| Crystal | System | Functional | Remark | Valence band offset (ZrSe2 VBM minus polar-layer VBM) [eV] | Valence band maximum of ZrSe2 relative to the vacuum level below the polar layer [eV] | Conduction band offset of ZrSe2 relative to the polar layer [eV] | ZrSe2 conduction band edge position versus the vacuum level outside the polar layer's bottom surface [eV] |
|---|---|---|---|---|---|---|---|
| monolayer ZrSe2 on a polar monolayer of α-In2Se3-type Al2Se3 | 1×1 on 1×1 cells, the polar layer strained to fit, the polar layer's dipole away from ZrSe2, which lies on its sixfold side | r2SCAN+rVV10 | not checked against measurements | 1.005 | -4.048 | -0.291 | -3.228 |